compound	symmetry	functional	remark	Voigt–Reuss–Hill shear modulus [GPa]	Young's modulus E in the Hill approximation [GPa]	highest Γ-point phonon frequency of the simulation cell [cm^-1]
W3VO8	Cm	PET-OMat-S (machine-learned potential)	doubtful: it relaxed to a cell whose proportions differ from the given one's by over 8%	37.76	104.6	933.5